Computed values

Task: estimate the r²SCAN result for a CaZn(150) slab [Cmcm].
Answer: E_surf 0.66 J/m2

Q: What does r²SCAN give for Zr4GaC3 [P63/mmc]?
A: The atomic volume is 15.1 Å3/atom.